We ran DFT-r2SCAN on orthorhombic Ta2LaNaO7 (space group Cmc21, #36) and found that its atomic volume is 12.9 Å³/atom.